Calculated properties

| formula | case | method | remark | result |
|---|---|---|---|---|
| atomic Cl adsorbed on α-cristobalite SiO2(101) with 4.9 Cl per nm² | adsorbate density 0.61 nm^-2 | r²SCAN+rVV10 | - | net Bader charge on the adsorbate -0.15 e; vacuum level shift on adsorption 0.13 eV; magnitude of the adsorbate's Hirshfeld spin moment 0.78 μB |
| phenol adsorbed on bare Mo(110) | molecular adsorbate, areal density 0.89 nm⁻² | r²SCAN+rVV10 | - | net Bader charge on the adsorbate -1.01 e; work function change on adsorption -0.87 eV |
| SiH3SiH2* on Si-precovered Ir(111), 7.8 Si nm⁻² | simulation cell of 1.03 nm² in the surface plane | rev-vdW-DF2 | - | net Bader charge on the adsorbate 0.25 e; work function change on adsorption -0.31 eV; highest harmonic wavenumber of the adsorbate 2163 cm-1 |
| adsorbed Al(CH3)2 on Al-terminated θ-CuAl2(001) | - | rev-vdW-DF2 | - | net Bader charge on the adsorbate 0.10 e; work function change on adsorption (one adsorbate per 1.46 nm²) -0.11 eV; highest harmonic wavenumber of the adsorbate 3008 cm-1 |
| MoCl5 on Si(111) whose top Si atoms each carry one CH3 | molecular adsorbate, areal density 0.87 nm⁻² | r²SCAN+rVV10 | the gap nearly closes, so it's sensitive to the cell and method | net Bader charge on the adsorbate -0.46 e; vacuum level shift on adsorption 1.79 eV; magnitude of the adsorbate's Hirshfeld spin moment 1.50 μB |
| CH3NCCH adsorbed on Al-terminated RuAl(100) | - | rev-vdW-DF2 | - | net Bader charge on the adsorbate -2.31 e; work function change on adsorption (one adsorbate per 1.07 nm²) -0.07 eV; highest harmonic wavenumber of the adsorbate 2997 cm-1 |
| Cp adsorbed on Al/Ni-terminated NiAl(110) precovered with 12.8 Al per nm² | 0.94 nm² cell | rev-vdW-DF2 | - | net Bader charge on the adsorbate -0.76 e; work function change on adsorption -0.25 eV; highest harmonic wavenumber of the adsorbate 3153 cm-1 |
| CHC* on O-precovered Rh(211), 5.6 O nm⁻² | simulation cell of 1.07 nm² in the surface plane | rev-vdW-DF2 | the search may have missed a lower arrangement of the layer | net Bader charge on the adsorbate -0.37 e; work function change on adsorption -0.04 eV; highest harmonic wavenumber of the adsorbate 3023 cm-1 |